Computed values

TaSbO5 (Amm2) by r2SCAN meta-GGA -> harmonic average of the effective mass of holes over crystal directions 2.041 m₀